Calculated properties

With r²SCAN, we obtain for Zr5Si3Sb (P63/mcm) a lightness (L*) of 76, a CIELAB a* of 5, a b* coordinate in CIELAB colour space of 5 and a chroma (C*ab) of 7. With r²SCAN, we obtain for NiRh3 (I4/mmm) a lightness (L*) of 92, a CIELAB a* of -1, a b* coordinate in CIELAB colour space of 4 and a chroma (C*ab) of 4. With r²SCAN, we obtain for Au4In2SnSb (Fmmm) a lightness (L*) of 93, a CIELAB a* of -1, a b* coordinate in CIELAB colour space of -1 and a chroma (C*ab) of 2. With r²SCAN, we obtain for Sr2Ni4Ga3Ge (P-4m2) a lightness (L*) of 82, a CIELAB a* of 0.00, a b* coordinate in CIELAB colour space of 11 and a chroma (C*ab) of 11. Calculations on YAu4ZnAl2 (R-3m) with r²SCAN yield a lightness (L*) of 83, a CIELAB a* of 0.00, a b* coordinate in CIELAB colour space of 5 and a chroma (C*ab) of 5. Calculations on InGaSn2 (P4/mmm) with r²SCAN yield a lightness (L*) of 94, a CIELAB a* of 0.00, a b* coordinate in CIELAB colour space of 0.00 and a chroma (C*ab) of 0.00. Calculations on La12Ni6Al (Im-3) with r²SCAN yield a lightness (L*) of 80, a CIELAB a* of 0.00, a b* coordinate in CIELAB colour space of 4 and a chroma (C*ab) of 4. Calculations on Ba2Pt6AlP (R-3m) with r²SCAN yield a lightness (L*) of 75, a CIELAB a* of -1, a b* coordinate in CIELAB colour space of -1 and a chroma (C*ab) of 1. Calculations on Pd8CuSi2 (Immm) with r²SCAN yield a lightness (L*) of 82, a CIELAB a* of 1, a b* coordinate in CIELAB colour space of 4 and a chroma (C*ab) of 4. Calculations on Sc3RuRh2Al3 (P-62m) with r²SCAN yield a lightness (L*) of 76, a CIELAB a* of -8, a b* coordinate in CIELAB colour space of 0.00 and a chroma (C*ab) of 8. Calculations on Ag3TeS (R-3) with r²SCAN yield a lightness (L*) of 63, a CIELAB a* of -2, a b* coordinate in CIELAB colour space of -6 and a chroma (C*ab) of 6. With r²SCAN, we obtain for BaSrZn2Si2 (P-3m1) a lightness (L*) of 71, a CIELAB a* of 0.00, a b* coordinate in CIELAB colour space of 10 and a chroma (C*ab) of 10.